DFT results

When cleavage through a sheet of Au on Co sites in the (0001) plane of Co (P63/mmc) (4.78 Au per nm² or 1 per 4 primitive cells of the plane, neutral cell, cut between atomic planes 1.98 Å apart) is calculated with r2SCAN on rescaled PBEsol geometries (remark: not checked against measurements), the change in the work of rigid separation from the pure host value, per gold atom is -0.90 eV, the σ_max of the rigid traction–separation curve (estimated at the PBEsol peak position) is 29.3 GPa and the relative shift of the maximum traction from the pure-crystal value, estimated at the opening of maximum traction in PBEsol is -15.6 %.